PET-OMat-S (machine-learned potential) run on YScN2(110) (P4/mmm, #123), 11.8 Å thin film finished: surface formation energy = 0.94 J m-2